DFT results

1. alpha-Mn3O4: PBE0 elastic tensor component C33 162 GPa, elastic tensor component C44 56.4 GPa, elastic tensor component C66 27.6 GPa